Calculations on LiAt (No. 216) with r2SCAN+rVV10 yield a B0 of 15 GPa.